Simulation summary

- Sn at the Σ3 (111)[1-10] symmetric tilt grain boundary in bcc W, substituting for W, 2.87 solute atoms per nm²: PBEsol + SOC + Landauer transport (remark: the same calculation in r2SCAN missed its lab check on pure metals' clean boundaries; may not be converged) solute contribution to the specific grain boundary resistance 0.29 fΩ m², area-specific resistance 1.74 fΩ m², R̄ 57.9 %, area-normalised Landauer conductance, G/A 0.3336 ×10¹⁵ S/m²